DFT results

[RPBE at r²SCAN's lattice] α-quartz SiO2 [P3221], N-on-O substitution adjacent to a B-on-Si substitution (NO–BSi), charge +1, C1 symmetry, local vibrational mode: the 2nd highest of 3 (remark: its lab check passed, but had no case like this; may lie within the host's longitudinal optical band): harmonic frequency ω = 1249 cm⁻¹